Simulation summary

| formula | symmetry | theory | result |
|---|---|---|---|
| SrScPt2Zn2 | P-3m1 | DFT-r2SCAN | main component Vzz of the EFG tensor at Sr -5.91 ×10²¹ V/m²; quadrupole asymmetry parameter for strontium 0.00; Sr quadrupolar coupling constant CQ (absolute value) 43.6 MHz; highest zero-field quadrupole resonance frequency of the Sr nuclei 7.26 MHz; main component Vzz of the EFG tensor at Sc 1.25 ×10²¹ V/m²; quadrupole asymmetry parameter for scandium 0.00 |
| rhombohedral CdAlAsSe | R3m | r2SCAN+rVV10 | main component Vzz of the EFG tensor at As 0.41 ×10²¹ V/m²; quadrupole asymmetry parameter for arsenic 0.00; As quadrupolar coupling constant CQ (absolute value) 3.12 MHz; highest zero-field quadrupole resonance frequency of the As nuclei 1.56 MHz; main component Vzz of the EFG tensor at Se 7.82 ×10²¹ V/m²; quadrupole asymmetry parameter for selenium 0.00 |
| hexagonal Sc6NiP2 | P-62m | DFT-r2SCAN | main component Vzz of the EFG tensor at Ni 5.53 ×10²¹ V/m²; quadrupole asymmetry parameter for nickel 0.00; Ni quadrupolar coupling constant CQ (absolute value) 21.7 MHz; highest zero-field quadrupole resonance frequency of the Ni nuclei 10.8 MHz; main component Vzz of the EFG tensor at P -0.22 ×10²¹ V/m²; quadrupole asymmetry parameter for phosphorus 0.00 |
| monoclinic Y2RuSn2 | C2/m | DFT-r2SCAN | main component Vzz of the EFG tensor at Ru 5.94 ×10²¹ V/m²; quadrupole asymmetry parameter for ruthenium 0.04; Ru quadrupolar coupling constant CQ (absolute value) 66.0 MHz; highest zero-field quadrupole resonance frequency of the Ru nuclei 19.8 MHz |